Calculated properties

PbIn2CrF8 [P-1] was studied in r²SCAN+U, where its valence-band effective DOS at 300 K equals 1.4e+21 per cm³, its separation of the two highest valence bands in the VBM spin channel equals 0.43 eV and its energy separation between the spin-up and spin-down valence-band maxima equals 0.87 eV. ScBaNaF6 [P-31c, no. 163] was studied in r²SCAN+SOC, where its r2SCAN band gap with spin-orbit coupling equals 7.83 eV. Within r²SCAN+rVV10 shifted to the HSE06 gap, PuPbK2S4 [P2/m, no. 10] is found to have a refractive index n along [010] at λ = 589 nm of 2.34, a refractive index at 589 nm at 39° to the c axis of 2.39 and a refractive index at 589 nm in a direction 21° from the a axis of 2.74. ordered LaAu2In0.5Ga1.5 [P-4m2, no. 115] was studied in r²SCAN, where its 4p-projected electron count per Ga site in the occupied bands equals 2.4 and its mean energy of the filled gallium 4p states measured from the Fermi level equals -2.95 eV.